Calculated properties

With LDA, we obtain for the (001) surface of AgGaOS (space group P21/c) (11.6 Å film) a theoretical direct band gap of 1.539 eV.
With rev-vdW-DF2, we obtain for TaW3S2Se6 (space group P-6m2) a D(E) averaged from about 0.4 eV below to about 0.4 eV above EF of 0.180 states/eV per atom.
Calculations on Be substituting for Pb in α-PbO2 (space group Pbcn) (1 in 8) with vdW-DF2 yield a total spin magnetic moment of the cell of 0.002 μ_B and a largest local spin magnetic moment μ_spin of 0.003 μ_B.
Calculations on the (11-20) surface of MnCuGa (space group P-6m2) (10.2 Å film) with AM05 yield a D(E) averaged from about 0.2 eV below to about 0.2 eV above EF of 0.664 states/eV per atom, a degree of spin polarisation around EF of -41.12 % and a largest local spin magnetic moment μ_spin of 3.391 μ_B.
Calculations on the (001) facet of TiTa2Nb6 (space group C2/m) (5.0-Å-thick slab) with r2SCAN yield a vacuum work function of 3.70 eV.
With r2SCAN, we obtain for the (100) facet of YTi2Co2 (space group I4/mmm) (16.4-Å-thick slab) a vacuum work function of 3.74 eV.
With SevenNet-l3i5 (machine-learned potential), we obtain for the (100) surface of BaZnO2 (space group Pna21) (12.6 Å film) a specific surface energy of 0.30 J/m^2.
Calculations on the (110) surface of VWMoRu (space group F-43m) (10.8 Å film) with HSE06 (remark: doubtful: it includes the strain energy of another functional's geometry) yield a specific surface energy of 3.00 J/m^2.
With BEEF-vdW, we obtain for the (11-20) surface of Pd2Cu7 (space group P-31m) (6.8 Å film) a theoretical bandgap energy of 0.00 eV.
With MS-B86bl, we obtain for Ta2NbW4 (space group Cm) a D(E) averaged from about 0.4 eV below to about 0.4 eV above EF of 0.650 states/eV per atom.
With LDA, we obtain for the (110) facet of fluorite-type PtSn2 (space group Fm-3m) (11.4-Å-thick slab) a vacuum work function of 4.71 eV.
With LDA, we obtain for the (010) facet of Ga3Al2P5 (space group Imm2) (9.6-Å-thick slab) (remark: doubtful: it includes the strain energy of another functional's geometry) a specific surface energy of 1.01 J/m^2.
Calculations on neutral H at an interstitial site in Ca2Pd3Au (space group R-3m) (24-atom cell, chemical potentials of the pure elements) with PET-OMat-S (machine-learned potential) yield a formation energy of 0.05 eV.
With HSE06, we obtain for a Cd dopant on a Zn site in zinc telluride (dopant: Cd, 6.25%) an a-axis length of 6.171 angstrom, a ⟨dNN⟩ (dopant site, 4-fold coordination) of 2.805 angstrom and an atomic volume change ΔΩ/Ω0 of 1.254 %.
Calculations on a (100)-oriented film of CuFeSb (about 8 Å thick, with manganese in place of the outermost copper) with PBEsol+DMFT yield a largest screened d-shell local moment in the paramagnetic phase of 3.824 μ_B and a maximum instantaneous local moment of a d shell of 3.916 μ_B.
With r2SCAN, we obtain for Li2SrAg2P2 (space group R-3m) an a-axis length of 4.363 angstrom and a lattice constant c of 23.58 angstrom.
Calculations on the neutral Ga vacancy (site 2 of 2) in Cu11Ga3 (space group Pm) (in the gallium-rich limit, using a cell of 28 atoms) with optB88-vdW (remark: doubtful: it includes the strain energy of another functional's geometry) yield a formation energy of 1.03 eV.
With HSE12, we obtain for Nb10Ge7 (space group P-31m) a D(E) averaged from about 0.4 eV below to about 0.4 eV above EF of 0.384 states/eV per atom.
With r2SCAN, we obtain for the (001) facet of UGeO4 (space group I4_1/a) (5.5-Å-thick slab) (remark: doubtful: the cell isn't fully relaxed) a VBM depth below vacuum of 4.80 eV.
Calculations on the (100) facet of Rh3NiB2 (space group C2/m) (5.5-Å-thick slab) with N12 yield a theoretical bandgap energy of 0.00 eV.
With HSE06, we obtain for the (11-20) facet of Sc2CuGa3 (space group P3m1) (4.2-Å-thick slab) a D(E) averaged from about 0.2 eV below to about 0.2 eV above EF of 0.525 states/eV per atom.
With LDA, we obtain for an Al dopant on a Zn site in ZnNi2Se4 (space group I4_1/amd) (substitution level 1/4) (remark: doubtful: it includes the strain energy of another functional's geometry) a substitution energy E_sub of -0.48 eV.
Calculations on a neutral Cd vacancy in CdI3 (space group C2) (32-atom cell, Cd-rich) with r2SCAN+D3(BJ) yield a formation energy of 3.38 eV.
With mBEEF, we obtain for a (110)-oriented film of WIr (around 8 Å thick, {100} surface in the parent cubic setting) a theoretical bandgap energy of 0.00 eV.